With rev-vdW-DF2, we obtain for CHOH on CH-precovered Ir(111) (7.8 CH/nm²) (simulation cell of 1.03 nm² in the surface plane) a minimum adsorbate–surface C–Ir distance of 1.90 Å, a carbon–hydrogen bond length in the adsorbate of 1.10 Å, a carbon–oxygen bond length in the adsorbate of 1.32 Å and an oxygen–hydrogen bond length in the adsorbate of 1.01 Å.